First-principles data

CH<sub>2</sub>CHCC(a) → CHCHCC(a) + H(a) on CoAl(110)-Al/Co; r2SCAN+rVV10//rev-vdW-DF2 (remark: not checked against measurements; the slab's lower magnetic state isn't used); reaction energy (each species adsorbed separately) -0.43 eV